Computed values

| compound | symmetry | method | mean Bader basin volume (Sc) [Å³] | mean Bader basin volume (Ag) [Å³] | mean Bader basin volume (In) [Å³] |
|---|---|---|---|---|---|
| Sc4AgIn | #12 | r²SCAN | 16.6 | 31.2 | 35.3 |